According to HSE06, In3AlAs4 (Pmm2) has a mean atomic volume of 27 Å³/atom.